{"compound": "CoGeAs", "space_group": "P21/c", "method": "r2SCAN meta-GGA", "minimum Co–As interatomic distance [Å]": 2.33, "minimum Co–Ge interatomic distance [Å]": 2.39}
{"compound": "MnZrSe4", "space_group": "P2/m", "method": "r²SCAN+rVV10", "minimum Mn–Se interatomic distance [Å]": 2.52, "minimum Zr–Se interatomic distance [Å]": 2.67}
{"compound": "La2Fe2Co15", "space_group": "R-3m", "method": "r2SCAN meta-GGA", "nearest-neighbour Co–Co distance [Å]": 2.38, "nearest-neighbour Fe–Fe distance [Å]": 2.38, "minimum La–Co interatomic distance [Å]": 3.05}
{"compound": "Ti7Cr6", "space_group": "C2/m", "method": "r2SCAN meta-GGA", "nearest-neighbour Cr–Cr distance [Å]": 2.41, "nearest-neighbour Ti–Ti distance [Å]": 2.53, "minimum Ti–Cr interatomic distance [Å]": 2.56}
{"compound": "Ag3AmF7", "space_group": "Cm", "method": "r2SCAN meta-GGA", "minimum Am–F interatomic distance [Å]": 2.17, "minimum Ag–F interatomic distance [Å]": 2.31}
{"compound": "MgNi4Ga8", "space_group": "I4/mmm", "method": "r2SCAN meta-GGA", "minimum Ni–Ga interatomic distance [Å]": 2.47, "minimum Mg–Ga interatomic distance [Å]": 2.82}
{"compound": "C4H8Cl2GeO2", "space_group": "C2/c", "method": "r²SCAN+rVV10", "minimum H–C interatomic distance [Å]": 1.09, "minimum C–O interatomic distance [Å]": 1.44, "minimum Ge–Cl interatomic distance [Å]": 2.30}
{"compound": "C9H9BrN2O4", "space_group": "P-1", "method": "r²SCAN+rVV10", "minimum H–N interatomic distance [Å]": 1.02, "minimum H–O interatomic distance [Å]": 1.06, "minimum C–H interatomic distance [Å]": 1.08, "minimum C–O interatomic distance [Å]": 1.23, "minimum C–N interatomic distance [Å]": 1.32, "nearest-neighbour C–C distance [Å]": 1.34}
{"compound": "Ti6GeTe2", "space_group": "P-62m", "method": "r2SCAN meta-GGA", "minimum Ti–Ge interatomic distance [Å]": 2.53, "minimum Ti–Te interatomic distance [Å]": 2.75}
{"compound": "Ca2V(HPO4)2(PO4)·H2O", "space_group": "C2/c", "method": "r²SCAN+U", "minimum H–O interatomic distance [Å]": 0.98, "minimum P–O interatomic distance [Å]": 1.52, "minimum V–O interatomic distance [Å]": 1.97, "minimum Ca–O interatomic distance [Å]": 2.26}
{"compound": "Tl2CuNpCl8", "space_group": "P2/m", "method": "r²SCAN+rVV10", "minimum Cu–Cl interatomic distance [Å]": 2.19, "minimum Np–Cl interatomic distance [Å]": 2.60, "minimum Tl–Cl interatomic distance [Å]": 3.08}
{"compound": "RhPt3", "space_group": "I4/mmm", "method": "r2SCAN meta-GGA", "nearest-neighbour Pt–Pt distance [Å]": 2.76, "minimum Rh–Pt interatomic distance [Å]": 2.76}
{"compound": "Sr2Cu3Zn2", "space_group": "C2/m", "method": "r2SCAN meta-GGA", "minimum Cu–Zn interatomic distance [Å]": 2.48, "minimum Sr–Cu interatomic distance [Å]": 3.08}
{"compound": "AuCrSnS3", "space_group": "Cmcm", "method": "r2SCAN meta-GGA", "minimum Au–S interatomic distance [Å]": 2.35, "minimum Cr–S interatomic distance [Å]": 2.43, "minimum Sn–S interatomic distance [Å]": 2.62}
{"compound": "TaNbB4", "space_group": "Immm", "method": "r2SCAN meta-GGA", "nearest-neighbour B–B distance [Å]": 1.79, "minimum Nb–B interatomic distance [Å]": 2.44, "minimum Ta–B interatomic distance [Å]": 2.44}
{"compound": "YIr2Ga2", "space_group": "P4/nmm", "method": "r2SCAN meta-GGA", "minimum Ir–Ga interatomic distance [Å]": 2.43, "minimum Y–Ir interatomic distance [Å]": 3.17}
{"compound": "SrZnSb2", "space_group": "I4/mmm", "method": "r²SCAN+rVV10", "minimum Zn–Sb interatomic distance [Å]": 2.75, "nearest-neighbour Sb–Sb distance [Å]": 3.09, "minimum Sr–Sb interatomic distance [Å]": 3.41}
{"compound": "Ag4Au5", "space_group": "I4/mmm", "method": "r2SCAN meta-GGA", "nearest-neighbour Ag–Ag distance [Å]": 2.89, "nearest-neighbour Au–Au distance [Å]": 2.89}
{"compound": "Ba5Mg", "space_group": "Cmmm", "method": "r2SCAN meta-GGA", "minimum Ba–Mg interatomic distance [Å]": 3.98, "nearest-neighbour Ba–Ba distance [Å]": 4.02}
{"compound": "Sr2Pd3CuGa4", "space_group": "P-4m2", "method": "r2SCAN meta-GGA", "minimum Cu–Ga interatomic distance [Å]": 2.50, "minimum Pd–Ga interatomic distance [Å]": 2.50, "minimum Sr–Pd interatomic distance [Å]": 3.31}
{"compound": "Pt3Au", "space_group": "Pm-3m", "method": "r2SCAN meta-GGA", "minimum Pt–Au interatomic distance [Å]": 2.82, "nearest-neighbour Pt–Pt distance [Å]": 2.82}
{"compound": "CaY", "space_group": "P3m1", "method": "r2SCAN meta-GGA", "nearest-neighbour Y–Y distance [Å]": 3.54, "nearest-neighbour Ca–Ca distance [Å]": 3.74}
{"compound": "Ba2Pd4CuGa3", "space_group": "P-4m2", "method": "r2SCAN meta-GGA", "minimum Pd–Ga interatomic distance [Å]": 2.55, "minimum Pd–Cu interatomic distance [Å]": 2.60, "minimum Ba–Cu interatomic distance [Å]": 3.40}
{"compound": "Na2AmS3", "space_group": "C2/m", "method": "r2SCAN meta-GGA", "minimum Am–S interatomic distance [Å]": 2.70, "minimum Na–S interatomic distance [Å]": 2.81}